{"formula": "Ti3GaC", "sg": "Pm-3m, no. 221", "xc": "HSEsol+SOC", "lowest zone-centre optic mode frequency (negative when imaginary) [cm^-1]": 172.0}